DFT results

Formula  Symmetry  Method  Result
tetragonal Cs-In-Bi compound CsIn₂Bi₂  No. 139  r²SCAN+rVV10  density 6.82 g/cm³; energy above competing phases -51 meV/atom; cohesive energy 2.57 eV/atom; states at Fermi level 0.17 per eV per atom
cubic Li₂CuSi (lithium copper silicide)  No. 216  DFT-PBEsol  density 3.65 g/cm³; states at Fermi level 0.25 per eV per atom
Lu2PdO4  Cmce  DFT-r2SCAN  density 9.83 g/cm³; energy above competing phases 35 meV/atom; cohesive energy 6.34 eV/atom
orthorhombic Tl₂NiSe₂ (thallium nickel selenide)  No. 55  r²SCAN+rVV10  density 8.70 g/cm³; energy above competing phases 7 meV/atom; cohesive energy 3.40 eV/atom